Computed values

SrMgPtO4 in No. 62 / DFT (r2SCAN) / shear modulus 62 GPa / Young's modulus 157 GPa
Hf4Ta3Mo4Os in No. 12 / DFT (r2SCAN) / shear modulus 77 GPa / Young's modulus 205 GPa
SnGe2O6 in No. 60 / DFT (r2SCAN) / shear modulus 120 GPa / Young's modulus 308 GPa
SrNi2Si in No. 166 / DFT (r2SCAN) / shear modulus 38 GPa / Young's modulus 100 GPa
LaInSb2 in No. 11 / r2SCAN+rVV10 / shear modulus 34 GPa / Young's modulus 85 GPa
Rb4Al2O5 in No. 14 / DFT (r2SCAN) / shear modulus 21 GPa / Young's modulus 55 GPa
PdPt4S5 in No. 84 / DFT (r2SCAN) / shear modulus 33 GPa / Young's modulus 91 GPa
Li2HfV6N9 in No. 193 / DFT (r2SCAN) / shear modulus 188 GPa / Young's modulus 458 GPa
TiVRe2 in No. 225 / DFT (r2SCAN) / shear modulus 120 GPa / Young's modulus 315 GPa
CaNiSn3 in No. 107 / DFT (r2SCAN) / shear modulus 20 GPa / Young's modulus 53 GPa
NaAu2Tl in No. 51 / DFT (r2SCAN) / shear modulus 13 GPa / Young's modulus 36 GPa
BeB23As23Te in No. 156 / r2SCAN+rVV10 / shear modulus 130 GPa / Young's modulus 296 GPa